Calculated properties

When a single Al adatom on Al(111) with 25% of the surface-layer atoms replaced by Mg is calculated with transition-state theory on r2SCAN+rVV10 (remark: not checked against measurements; the added element's arrangement is assumed; the prefactor is assumed, and may be tenfold off), the rate per path of exchange with a surface atom (25 °C) is 1.4 s⁻¹, the rate per path of exchange with a surface atom (100 °C) is 550 s⁻¹, the rate per path of exchange with a surface atom (250 °C) is 480000 s⁻¹ and the rate per path of exchange with a surface atom (400 °C) is 2.1e+07 s⁻¹.

We ran transition-state theory on r2SCAN+rVV10 on a single Ni adatom on Cu(100) under 3% of biaxial tension (remark: not checked against measurements; the prefactor is assumed, and may be tenfold off) and found that its rate per path of exchange with a surface atom (25 °C) is 13000 s⁻¹, its rate per path of exchange with a surface atom (100 °C) is 680000 s⁻¹, its rate per path of exchange with a surface atom (250 °C) is 6.1e+07 s⁻¹ and its rate per path of exchange with a surface atom (400 °C) is 7.4e+08 s⁻¹.